Simulation summary

## NiAs-type PtSb
DFT (r2SCAN) results
phonon energy at 50% accumulation of the 77 K electrical resistivity: 6.8 meV

## rhombohedral Ag6PtF12 in R-3, #148
DFT (r2SCAN) results
Ag root mean square displacement (1D RMSD) at 0 K: 0.047 angstrom
Pt root mean square displacement (1D RMSD) at 0 K: 0.034 angstrom
F root mean square displacement (1D RMSD) at 0 K: 0.075 angstrom

## hexagonal La4NS3Cl3 in P6_3mc, #186
DFT (r2SCAN) results
vibrational Helmholtz free energy at 50 K: 32 meV atom⁻¹
vibrational Helmholtz free energy at 100 K: 28 meV atom⁻¹
vibrational Helmholtz free energy at 200 K: 7 meV atom⁻¹
vibrational Helmholtz free energy at 298 K: -24 meV atom⁻¹
vibrational Helmholtz free energy at 600 K: -161 meV atom⁻¹
vibrational Helmholtz free energy at 1000 K: -402 meV atom⁻¹

## La3AgGeTe7 in P63, at 300 K
r²SCAN+rVV10 results
a-axis κ_ph within one 100 nm crystallite: 0.72 W/m·K
lattice thermal conductivity along the b axis within a single 100 nm grain: 0.72 W/m·K
κ_L ∥ c (within one 100 nm grain): 0.89 W/m·K

## monoclinic Ba3Sr2Si2N6 in C2/c, #15
DFT (r2SCAN) results
nearest-neighbour Si–N distance: 1.74 angstrom
nearest-neighbour Sr–N distance: 2.51 angstrom
nearest-neighbour Ba–N distance: 2.65 angstrom

## tetragonal PdPt2Zn3 in P4/mmm, #123
DFT (r2SCAN) results
resistivity ρ at 300 K: 3.5 micro-ohm cm

## rhombohedral CaSnF6 in R-3, #148, hole carriers
r²SCAN + spin-orbit coupling results
remark: The holes are so heavy that they may hop rather than move in bands, which the calculation assumes
thermopower at 900 K for a doping level of 1e+18 cm⁻³: 951 μV K⁻¹
thermopower at 900 K for a doping level of 1e+19 cm⁻³: 753 μV K⁻¹
thermopower at 900 K for a doping level of 1e+20 cm⁻³: 555 μV K⁻¹
thermopower at 900 K for a doping level of 1e+21 cm⁻³: 356 μV K⁻¹

## RuSbS in P21/c
DFT (r2SCAN) results
remark: without LO-TO splitting
highest optical phonon frequency at Γ: 409 cm^-1

## orthorhombic PbLa3VO8 in Cmcm, #63, at 300 K
DFT (r2SCAN) results
cubic anharmonic force as a percentage of the harmonic force at classical thermal displacements: 16
100 × τ_4ph⁻¹/τ_total⁻¹ for heat-carrying modes: 11
Wigner coherence term as a percentage of total κ_L: 17

## BiNbO4 in Cmc21
DFT (r2SCAN) results
bulk modulus: 71 GPa

## hexagonal Ru2B3 in P6_3/mmc, #194, at 300 K
DFT (r2SCAN) results
cutoff frequency for 50% of the phonon heat transport: 156 cm^-1
cutoff frequency for 90% of the phonon heat transport: 231 cm^-1

## rhombohedral LaCr4Se8 in R-3m, #166, at 300 K
DFT (r2SCAN) results
remark: metallic, and in good metals electrons carry most of the heat; the lattice part leaves out scattering by electrons, so may be too high
κ_L: 2.7 W/m·K
isotopically pure lattice thermal conductivity: 2.7 W/m·K
lattice thermal conductivity κ_L for 100 nm grains: 1.9 W/m·K
lattice thermal diffusivity: 1.7 mm²/s
volumetric heat capacity at constant volume: 1.60 MJ/(m³ K)
heat-capacity-weighted anharmonic phonon linewidth as a percentage of frequency: 1.3

## Sc3PtGa5 in P-62m
PBEsol + spin-orbit coupling results
a-axis resistivity at 300 K: 33 micro-ohm cm
electrical resistivity along the c axis at 300 K: 21 micro-ohm cm

## Ag2MnF6 in P-3
r²SCAN+U results
c_V(298 K): 0.498 J/(g K)

## orthorhombic ordered BaTe0.25S0.75 in Cmmm, #65, at 300 K
r²SCAN+rVV10 results
cubic anharmonic force as a percentage of the harmonic force at classical thermal displacements: 19
100 × τ_4ph⁻¹/τ_total⁻¹ for heat-carrying modes: 8
Wigner coherence term as a percentage of total κ_L: 4

## trigonal SrScIrO6 in P312, #149, at 300 K
DFT (r2SCAN) results
a-axis κ_ph within one 100 nm crystallite: 2.6 W/m·K
lattice thermal conductivity along the b axis within a single 100 nm grain: 2.6 W/m·K
κ_L ∥ c (within one 100 nm grain): 1.8 W/m·K